Simulation summary

1. Ti4ZnGe7 (I-4m2), Si substituting for Ge (site 3 of 5), 14.3% Si: GGA-PBEsol density of states within about 0.4 eV of the Fermi level 0.389 states/eV per atom
2. AlCr3Hf2 (R-3m, #166): SCAN density of states within about 0.4 eV of the Fermi level 1.042 states/eV per atom
3. InCd2NaS4 (I-42m, #121), (100) surface, film 12.1 angstroms in thickness: DFT-LDA electron affinity 4.61 eV
4. In5Rh2 (C2/m, #12): PET-OMat-S (machine-learned potential) bulk modulus 84 GPa
5. BiAgMg (P4/nmm, #129), Se substituting for Bi, 1/8 substitution: DFT-LDA density of states within about 0.4 eV of the Fermi level 0.279 states/eV per atom
6. SrCuGe (P4/nmm), neutral Cu vacancy, 24-atom cell, from the pure elements: GGA-PBEsol defect formation energy 0.90 eV
7. Cs6AgAu3I2 (C2): r²SCAN calculated band gap 2.12 eV
8. GaSnF5 (C2/c, #15): GGA-PBEsol calculated widest gap near the Fermi level 3.674 eV, calculated gap between filled and empty levels 3.674 eV
9. CuNi2TeS5 (Cm, #8): PBEsol+DMFT largest lasting moment of a d shell in the paramagnet 0.074 μB, largest instantaneous moment of a d shell 1.089 μB, mass enhancement of the quasiparticles 1.082
10. NbAu2 (P6/mmm), Zr substituting for Nb, 1 in 9: GGA-PBEsol density of states within about 0.4 eV of the Fermi level 0.339 states/eV per atom
11. InNaK2I4 (P2/m, #10), neutral K vacancy (site 1 of 2), 32-atom simulation cell, with respect to the elemental phases: r²SCAN+D3(BJ)-ATM defect formation energy 3.28 eV
12. LiYbO2, (001) film, about 7 Å thick, with Y for the outermost Yb: GGA-PBEsol (remark: 4f levels left out) electron affinity 1.37 eV